DFT results

With DFT (r2SCAN), we obtain for TiIrGe (Ima2) a logarithmic volume derivative of the magnetic moment of 2.75 and a hydrostatic bulk modulus of 205 GPa.

Calculations on BiGa2CrO6 (C2/c) with r2SCAN+U yield an average QTAIM atomic volume of Bi of 18.6 Å3, an average QTAIM atomic volume of Ga of 8.8 Å3, an average QTAIM atomic volume of Cr of 7.9 Å3 and an average QTAIM atomic volume of O of 13.4 Å3.

With r2SCAN+rVV10, we obtain for PuCaBr6 (R-3) a formation energy relative to the convex hull of 21 meV atom⁻¹, a crystal binding energy relative to isolated atoms of 3.68 eV per atom, a crystallographic density Dx of 4.82 g/cm^3 and a ΔEf with SOC of -1.844 eV per atom.

Calculations on the 151Eu Mössbauer parameters of EuRb2Cl5 (Pnma) with r2SCAN+rVV10 yield an isomer shift at Eu nuclei (EuF3 standard) of -0.8 mm/s.

With r2SCAN+rVV10, we obtain for BiY5Sb4 (Immm) a 4d-projected electron count per Y site in the occupied bands of 2.0, a 6s-projected electron count per Bi site in the occupied bands of 1.6, an occupied Bi 6s band center relative to the Fermi level of -10.80 eV, a 6p-projected electron count per Bi site in the occupied bands of 3.9, an occupied Bi 6p band center relative to the Fermi level of -2.17 eV and a 5s-projected electron count per Sb site in the occupied bands of 1.5.

With r2SCAN+rVV10, we obtain for AgRb5P2 (P63/mmc) a formation energy relative to the convex hull of 0.0 meV atom⁻¹, a crystal binding energy relative to isolated atoms of 2.16 eV per atom and a crystallographic density Dx of 3.45 g/cm^3.

With r2SCAN+SOC, we obtain for FePt9Ga2 (P4/mmm) an anisotropy constant K of 0.61 MJ/m³ and a magnetic anisotropy ΔE of 0.68 meV per magnetic atom.

Calculations on Ta3NpTl2O12 (R-3m) with DFT (r2SCAN) yield a volume of 16.4 Å^3/atom.

With r2SCAN+rVV10, we obtain for Y4SiTe2Se (P2/m) a C11 of 125 GPa, a C12 of 34.9 GPa, a C13 of 49.3 GPa, a C22 of 128 GPa, a C23 of 50.8 GPa and a C33 of 114 GPa.

Calculations on In2AgY3 (P4/mmm) with DFT (r2SCAN) yield a Vzz at the Ag nucleus of 3.83 ×10²¹ V/m², an electric field gradient asymmetry η at the silver nucleus of 0.00, a Vzz at the In nucleus of -8.72 ×10²¹ V/m², an electric field gradient asymmetry η at the indium nucleus of 0.00, an absolute value of the nuclear quadrupole coupling constant of indium of 163 MHz and a highest In NQR frequency of 27.1 MHz.

With r2SCAN+rVV10, we obtain for YGdH2Br4 (P-6m2) a 4p-projected electron count per Br site in the occupied bands of 5.3 and a centre of gravity of the occupied Br 4p states with respect to the top of the valence band of -2.08 eV.

With r2SCAN+rVV10, we obtain for C4H9ClO2S (P21/c) an absolute value of the nuclear quadrupole coupling constant of chlorine of 7.33 MHz and a highest Cl NQR frequency of 3.72 MHz.